Simulation summary

crystal & symmetry & method & remark & energy of mixing from AgCl and AgBr in the Fm-3m structure [meV/atom] \\
\hline
ordered AgBr0.5Cl0.5 & P4/mmm, #123 & PBEsol & doubtful: it includes the strain energy of another functional's geometry & 5.720 \\